zirconium aluminum carbide Zr2AlC (R-3m)
functional: DFT (PBEsol)
density of states within about 0.2 eV of the Fermi energy: 0.365 states/eV per atom
mean Fermi speed: 4.417 10⁵ m/s

Ti-Al compound Ti2Al3 (P4/m), (110) surface plane, 17.7 Å slab
functional: DFT (r2SCAN)
density of states within about 0.2 eV of the Fermi energy: 0.723 states/eV per atom

barium oxide Ba5O4 (I4/m)
functional: HLE17
density of states within about 0.2 eV of the Fermi energy: 0.367 states/eV per atom

Mn-Fe-Al compound MnFeAl2 (I-4m2)
functional: PBEsol+SOC
density of states within about 0.2 eV of the Fermi energy: 0.742 states/eV per atom
maximum spin magnetic moment on a single atom: 2.477 μ_B
magnitude of the largest atomic orbital magnetic moment: 0.061 μ_B

zirconium vanadium antimonide ZrVSb (I4/mmm), (001) surface plane, 14.3 Å slab
functional: DFT (r2SCAN)
density of states within about 0.2 eV of the Fermi energy: 0.720 states/eV per atom

(001)-oriented marcasite-type ruthenium dinitride surface, 5.3 Å slab
functional: optPBE-vdW
density of states within about 0.2 eV of the Fermi energy: 0.343 states/eV per atom

V-Mo-Au compound V2MoAu (P4/nmm), (100) surface plane, 9.2 Å slab
functional: DFT (r2SCAN)
density of states within about 0.2 eV of the Fermi energy: 0.894 states/eV per atom

Ni-Cu compound NiCu3 (P4/mmm), (110) surface plane, 3.5 Å slab
functional: DFT-LDA
remark: doubtful
density of states within about 0.2 eV of the Fermi energy: 1.054 states/eV per atom

Ba-Pt-Ga compound BaPtGa (P213), (001) surface plane, 13.6 Å slab
functional: r2SCAN+rVV10+SOC
density of states within about 0.2 eV of the Fermi energy: 0.528 states/eV per atom

titanium tantalum germanide TiTa2Ge6, (001)-oriented film, t_film ≈ 14 Å, surface ∥ parent {0001}_hex
functional: hybrid DFT (HSE06)
density of states within about 0.2 eV of the Fermi energy: 0.547 states/eV per atom

magnesium nickel silicide Mg2NiSi (P63/mmc), (11-20) surface plane, 10.2 Å slab
functional: MS-PBEl
remark: doubtful
density of states within about 0.2 eV of the Fermi energy: 0.269 states/eV per atom

Sc-Rh-Ga compound Sc3RhGa2 (P4/mmm), (110) surface plane, 4.6 Å slab
functional: DFT (r2SCAN)
density of states within about 0.2 eV of the Fermi energy: 1.082 states/eV per atom

(100)-oriented CaBe2Ge2-type CeNi2As2 surface, 6.3 Å slab
functional: DFT (r2SCAN)
density of states within about 0.2 eV of the Fermi energy: 1.523 states/eV per atom

hafnium nickel germanide Hf4NiGe4 (C2/m)
functional: BEEF-vdW
density of states within about 0.2 eV of the Fermi energy: 0.501 states/eV per atom

strontium copper gallium silicide SrCuGaSi2 (I-4m2), (100) surface plane, 8.5 Å slab
functional: hybrid DFT (HSE06)
density of states within about 0.2 eV of the Fermi energy: 0.349 states/eV per atom

Co-Ni compound Co3Ni (Pm-3m), (111) surface plane, 4.0 Å slab
functional: hybrid DFT (HSE06)
remark: doubtful: the cells may be in different spin or electronic states, so their differences needn't come from the stated change
density of states within about 0.2 eV of the Fermi energy: 0.153 states/eV per atom
spin polarisation in the vicinity of the Fermi level: 5.33 %
maximum spin magnetic moment on a single atom: 2.129 μ_B

Zr-Ti-Fe compound ZrTi4Fe5 (P4/mmm)
functional: HSEsol
density of states within about 0.2 eV of the Fermi energy: 0.143 states/eV per atom

SrRuPb2O6 (P21/c), (001) surface, 16.6 Å film
functional: DFT (PBEsol)
density of states within about 0.2 eV of the Fermi energy: 0.354 states/eV per atom
spin polarisation in the vicinity of the Fermi level: 0.60 %
maximum spin magnetic moment on a single atom: 1.019 μ_B

La-In compound La5In3 (I4/mcm), (101) surface plane, 5.5 Å slab
functional: HISS
density of states within about 0.2 eV of the Fermi energy: 0.723 states/eV per atom

Mn-Fe-Al compound MnFeAl (P4/nmm), (101) surface plane, 10.7 Å slab
functional: DFT (PBEsol)
density of states within about 0.2 eV of the Fermi energy: 0.825 states/eV per atom
spin polarisation in the vicinity of the Fermi level: 34.76 %
maximum spin magnetic moment on a single atom: 2.724 μ_B

aluminium (Al) (I4/mmm), (110) surface plane, 4.0 Å slab
functional: DFT (PBEsol)
remark: doubtful
density of states within about 0.2 eV of the Fermi energy: 0.544 states/eV per atom

PtPdAgB (R3m), (11-20) surface, 6.1 Å film
functional: BLYP
remark: doubtful
density of states within about 0.2 eV of the Fermi energy: 0.266 states/eV per atom

vanadium selenide V2Se (P4/nmm), 2D form, 3 monolayers
functional: LDA+SOC
density of states within about 0.2 eV of the Fermi energy: 0.828 states/eV per atom

Sc-Ti-In compound ScTi3In3 (P63/m), (10-11) surface plane, 7.8 Å slab
functional: DFT (PBEsol)
density of states within about 0.2 eV of the Fermi energy: 1.146 states/eV per atom